Computed values

r²SCAN+rVV10 gives Ga1 Mg2 Na1 Te4 (I-42m) a mass density of 4.05 g cm⁻³, an energy relative to competing phases of 29 meV/atom and an E_coh of 3.07 eV/atom.
DFT (r2SCAN) gives Rh2 Sn1 Ti1 (P4/mmm) a mass density of 9.83 g cm⁻³, an energy relative to competing phases of 162 meV/atom, an E_coh of 5.33 eV/atom and an electronic DOS g(EF) of 0.97 per eV per atom.
r²SCAN+rVV10 predicts that Hg1 Rb2 Se2 (I4/mmm) has a mass density of 4.30 g cm⁻³, an energy relative to competing phases of 30 meV/atom and an E_coh of 2.53 eV/atom.
DFT (r2SCAN) predicts that Ca27 Po2 S25 (Immm) has a mass density of 2.96 g cm⁻³, an energy relative to competing phases of 31 meV/atom and an E_coh of 4.86 eV/atom.
r²SCAN+rVV10 gives Au2 Bi1 La4 Y1 (I4/mcm) a mass density of 8.60 g cm⁻³, an energy relative to competing phases of 19 meV/atom, an E_coh of 4.72 eV/atom and an electronic DOS g(EF) of 0.61 per eV per atom.
r²SCAN+rVV10 gives In2SeS (R3m) a mass density of 5.07 g cm⁻³, an energy relative to competing phases of 13 meV/atom and an E_coh of 3.44 eV/atom.
DFT (r2SCAN) predicts that Ga2 O7 Sc2 Zn1 (P3m1) has a mass density of 5.05 g cm⁻³ and an E_coh of 5.66 eV/atom.
DFT (r2SCAN) gives Al16 Mg8 O31 (R3m) a mass density of 3.53 g cm⁻³, an energy relative to competing phases of 30 meV/atom and an E_coh of 6.08 eV/atom.
DFT (r2SCAN) gives ZnUO4 (Pbcn) a mass density of 8.14 g cm⁻³, an energy relative to competing phases of 18 meV/atom and an E_coh of 5.74 eV/atom.
DFT (r2SCAN) gives Al34(NH)4(NH2)N31 (Cm) a mass density of 3.13 g cm⁻³, an energy relative to competing phases of 25 meV/atom and an E_coh of 5.53 eV/atom.
DFT (r2SCAN) gives Ir (P6_3/mmc) a mass density of 22.43 g cm⁻³, an energy relative to competing phases of 40 meV/atom, an E_coh of 7.08 eV/atom and an electronic DOS g(EF) of 0.94 per eV per atom. Experiment gives Ir (Fm-3m) a density of 22.5 g/cm³ (given as specific gravity) and a cohesive energy of 665.3 kJ/mol (atomisation enthalpy).
r²SCAN+rVV10 predicts that Pt2 Se3 Tl1 (P-3m1) has a mass density of 10.00 g cm⁻³, an energy relative to competing phases of -64 meV/atom and an E_coh of 4.28 eV/atom.
r²SCAN+rVV10 predicts that As1 La3 Te3 (R3c) has a mass density of 6.71 g cm⁻³, an energy relative to competing phases of -7 meV/atom and an E_coh of 5.20 eV/atom.
DFT (r2SCAN) gives TlSbTeO6 (P-31c) a mass density of 6.07 g cm⁻³, an energy relative to competing phases of 25 meV/atom and an E_coh of 3.89 eV/atom.
DFT (r2SCAN) gives As2 In1 La2 Sb1 Sm1 (P4/nmm) a mass density of 6.51 g cm⁻³, an energy relative to competing phases of 42 meV/atom and an electronic DOS g(EF) of 0.20 per eV per atom.
DFT (r2SCAN) gives N7 Ti6 (Cm) a mass density of 4.91 g cm⁻³, an energy relative to competing phases of 38 meV/atom, an E_coh of 6.54 eV/atom and an electronic DOS g(EF) of 0.27 per eV per atom.